First-principles data

We ran HSE06 on the carbon self-interstitial in 4H-SiC (P63mc) (4H polytype, charge 0, spin 1, about Cs symmetry, nucleus: C with 1 C at 1.36 Å and 2 Si at 1.78 Å, part of the defect, 1.36 Å from the atom with the most spin) and found that its carbon-13 contact hyperfine coupling is 12.0 MHz, its dipolar part of the ¹³C hyperfine interaction, (A∥ − A_iso)/2 is 24.3 MHz, its spin density integrated over the atom's Voronoi cell is 0.649 electrons, its spin-up minus spin-down s occupation in the atom's PAW sphere is 0.014 electrons and its atomic p spin population ρ_p (PAW sphere) is 0.325 electrons.